MACE-MPA-0 (machine-learned potential) run on Hf3NbMn4 in Pmmm, no. 47 finished: lowest ω_opt(Γ) (< 0 if imaginary) = 74.44 cm^-1
DFT (PBEsol) run on Al3PAs2 in I-4m2 finished: lowest ω_opt(Γ) (< 0 if imaginary) = 88.25 cm^-1, relative permittivity εr (electronic contribution, averaged over directions) = 9.120, directionally averaged long-wavelength refractive index = 3.020
PET-OMAD-S (machine-learned potential) run on β-brass (CuZn) in Pm-3m, no. 221, +0.75% biaxial strain parallel to (111) finished: lowest ω_opt(Γ) (< 0 if imaginary) = 195.8 cm^-1
PET-OMat-S (machine-learned potential) run on Hf2GaN in P63/mmc finished: lowest ω_opt(Γ) (< 0 if imaginary) = 54.56 cm^-1
DFT (LDA) run on BiSb2Te4 in R-3m, no. 166 finished: lowest ω_opt(Γ) (< 0 if imaginary) = 46.63 cm^-1
PET-OMat-S (machine-learned potential) run on Pb2MgMoO6 in C2/m finished: lowest ω_opt(Γ) (< 0 if imaginary) = 27.37 cm^-1
MACE-MPA-0 (machine-learned potential) run on VCu7 in Fm-3m finished: lowest ω_opt(Γ) (< 0 if imaginary) = 86.73 cm^-1
DFT (PBEsol) run on WMo8 in I4/mmm, no. 139 finished: lowest ω_opt(Γ) (< 0 if imaginary) = 126.0 cm^-1